DFT results

1. Cl3O7Pr3Si2 (space group P2_1, no. 4): DFT (r2SCAN) average electron effective mass 1.50 m0
2. AsF6K2Tl (space group P1, no. 1): DFT (r2SCAN) average electron effective mass 1.10 m0
3. AgCl6MnY (space group P-31c, no. 163): r2SCAN+U+rVV10 average electron effective mass 1.60 m0
4. Cs2Np3O12Pd (space group R-3m, no. 166): DFT (r2SCAN) average electron effective mass 6.20 m0
5. AcAsO3 (space group P2_1/m, no. 11): DFT (r2SCAN) average electron effective mass 1.40 m0
6. CaCu2S2 (space group I4_1/amd, no. 141): DFT (r2SCAN) average electron effective mass 0.34 m0
7. N3RuSr3 (space group Cmcm, no. 63): DFT (r2SCAN) average electron effective mass 1.50 m0
8. AsBePSi (space group I2_12_12_1, no. 24): DFT (r2SCAN) average electron effective mass 0.38 m0